DFT results

[r2SCAN] SnZr2C MAX phase: minimum plasma frequency over all directions = 3.33 eV, maximum directional plasma frequency ωp,max = 5.40 eV, r.m.s. velocity on the Fermi surface = 6.46 10⁵ m/s, resistivity–MFP product = 15.0 10⁻¹⁶ Ω m², resistivity–mean free path product along the most favorable axis = 12.4 10⁻¹⁶ Ω m², ρλ along the worst axis = 26.6 10⁻¹⁶ Ω m²
[PBEsol] orthorhombic Ga3Cu4Nb6 (P212121, #19): minimum plasma frequency over all directions = 1.10 eV, maximum directional plasma frequency ωp,max = 1.32 eV, r.m.s. velocity on the Fermi surface = 1.04 10⁵ m/s, resistivity–MFP product = 39.9 10⁻¹⁶ Ω m², resistivity–mean free path product along the most favorable axis = 34.7 10⁻¹⁶ Ω m², ρλ along the worst axis = 44.0 10⁻¹⁶ Ω m²